Simulation summary

elpasolite CuNaRb₂F₆
functional: GGA-PBEsol
largest spin moment on one atom: 1.120 μB

Na2Li2NpO5 (Cm)
functional: MS1
largest spin moment on one atom: 1.099 μB

Tl2MnSnCl6 (R-3), (11-20) surface, 11.1 Å film
functional: r²SCAN
remark: not the ground state; doubtful: the result may have an error that comes from the set-up or the analysis
largest spin moment on one atom: 4.504 μB

CaMnF5 (C2/c)
functional: GGA-PBEsol
remark: not the ground state
largest spin moment on one atom: 3.310 μB

HfFe₂PbO₆ (Amm2)
functional: PBEsol+SOC
remark: not the ground state
largest spin moment on one atom: 3.886 μB
largest orbital moment on one atom, in size: 0.016 μB

MnBr2 (P63mc), sheet, 3 layers
functional: rev-vdW-DF2
largest spin moment on one atom: 4.405 μB
magnetocrystalline anisotropy (positive for an easy axis): 0.016 meV/atom
magnetocrystalline anisotropy per area of the film (positive for an easy axis): 0.183 mJ/m²
orbital moment of the most magnetic element: 0.011 μB

CrCuBaTe₃ (P2₁/m)
functional: r²SCAN
largest spin moment on one atom: 3.362 μB

TiHf₃S₅Se₃, neutral Se vacancy (site 3 of 3) in a sheet, 36-atom cell
functional: r²SCAN
largest spin moment on one atom: 0.645 μB

AlCrMnO₄ (Imma)
functional: LDA
largest spin moment on one atom: 4.663 μB

CrBr₂ (P4₂/mnm), (001) surface plane, 9.4 Å film
functional: vdW-DF-cx
largest spin moment on one atom: 4.057 μB

VHf₂S₄Te₂, Cl-for-S substitution (next to 1 Hf and 2 V) in a sheet, 1 in 12
functional: HISS
largest spin moment on one atom: 1.838 μB

Ga₄Co₅Mg (P4/mmm), (110) surface plane, 8.1 Å film
functional: GGA-PBEsol
remark: doubtful
largest spin moment on one atom: 0.785 μB

VFrTe₂ (C2/c), (001) surface plane, 11.3 Å film
functional: GGA-PBEsol
largest spin moment on one atom: 1.996 μB

Ba2ZnReO6 (Fm-3m)
functional: GGA-PBEsol
remark: doubtful: the moment doesn't fit the electron count, so bands are partly filled on this k-mesh
largest spin moment on one atom: 0.469 μB

ErSeI (Pmmn), 2D form, 1 layer
functional: r2SCAN+D3(BJ)
remark: not the ground state
largest spin moment on one atom: 2.946 μB

Sn₃O₄ (P2₁/c), Ga-for-Sn substitution (3-fold site), 1 in 12
functional: rev-vdW-DF2
remark: doubtful: differences from other cells or methods may come from unequal k-meshes, smearings or other settings
largest spin moment on one atom: 0.288 μB

GaCeO₃ (Pnma)
functional: HSE
largest spin moment on one atom: 0.940 μB

MnGaGe (P4/nmm)
functional: PBEsol+SOC
remark: doubtful: the result may owe much to the strain of another method's geometry
largest spin moment on one atom: 2.347 μB
measured: ordered moment 1.66 μB (Cu2Sb type, for Mn, M(I) site)

AlVF₅ (Immm)
functional: r2SCAN+D3(BJ)-ATM
largest spin moment on one atom: 2.413 μB

Co₃CrMg₂S₈ (R3̄m)
functional: MS-B86bl
remark: not the ground state
largest spin moment on one atom: 2.905 μB

MgMoF5 (C2/c)
functional: GGA-PBEsol
remark: not the ground state
largest spin moment on one atom: 1.875 μB

MoCs₂OCl₅ (I4mm), (100) surface plane, 14.3 Å film
functional: HSE12s
largest spin moment on one atom: 0.507 μB

Al₃GaIn₃P₇ (Cm), neutral In vacancy (site 1 of 3), 42-atom cell
functional: r2SCAN+D3(BJ)
largest spin moment on one atom: 0.445 μB

MnCo3Al4 (P4/mmm), neutral Al vacancy (14-fold site), 32-atom cell
functional: r²SCAN
remark: doubtful
largest spin moment on one atom: 3.051 μB